First-principles data

- ordered Hf0.5Zr0.5O2 (space group Pc, No. 7), defect pair of hydrogen in an interstitial position and tungsten substituting for hafnium (H_i–W_Hf), polar orthorhombic phase, Hf and Zr in alternate (001) planes, charge 0, spin 1/2, about C1 symmetry, nucleus: O with 1 W at 2.12 Å, 2 Zr at 2.16 to 2.30 Å and 1 Hf at 2.26 Å, 2.12 Å from the atom with the most spin: r²SCAN on HSE06 geometries net spin on the atom (in its Voronoi cell) 0.036 electrons
- monoclinic HfO2 (space group P21/c), Lu on Hf's site next to Ti on Hf's site, charge 0, spin 1/2, about C1 symmetry, nucleus: Hf with 7 O at 2.04 to 2.27 Å, 2.27 Å from the atom with the most spin: DD-PBE0 on HSE06 geometries net spin on the atom (in its Voronoi cell) -0.010 electrons
- 4H-carborundum, defect pair of a missing carbon atom and vanadium substituting for silicon, 4H polytype, charge -2, spin 1/2, on the hexagonal site of C and the quasi-cubic site of Si, about Cs symmetry, nucleus: Si with 4 C at 1.85 to 1.90 Å, 2.99 Å from the atom with the most spin, mean of 2 alike: HSE06 hybrid DFT net spin on the atom (in its Voronoi cell) 0.004 electrons, net s spin on the atom (in its PAW sphere) 0.002 electrons, net p spin on the atom (in its PAW sphere) 0.001 electrons, net d spin on the atom (in its PAW sphere) 0.001 electrons